Formula	Space group	Case	Functional	Result
Ni5Pu	P6/mmm	+1% equibiaxial strain in (0001)	mBEEF	net moment 0.99 μB/atom
Ga2Cr2SeS5	Cm	collinear AFM, moments changing sign from one (001) plane to the next	HSEsol	calculated smallest direct gap 2.322 eV; largest spin moment on one atom 3.083 μB
Sr2FeZnO6	Fm-3m	-	PBEsol+DMFT	largest lasting moment of a d shell in the paramagnet 2.888 μB; largest instantaneous moment of a d shell 3.156 μB
GaInPSb	P3m1	-	BEEF-vdW	energy of formation -0.18 eV/atom
C4H9PO4S	Pc	+3% uniaxial deformation along [001], cell otherwise fixed	rVV10	hole mass (harmonic mean over directions) 1.923 m_e; energy relative to the unstrained cell 0.594 meV/atom; uniaxial stress, positive in tension 0.632 GPa
PdGe2	Cmce	uniaxial [001] strain of +1.5%	GGA-PBEsol	density of states within about 0.4 eV of the Fermi level 0.354 states/eV per atom; energy relative to the unstrained cell 1.645 meV/atom; uniaxial stress, positive in tension 1.921 GPa
Co2BiF9	P321	-	GGA-PBEsol	energy of formation -1.91 eV/atom
SbNO	I2_12_12_1	-	r²SCAN	calculated smallest direct gap 1.923 eV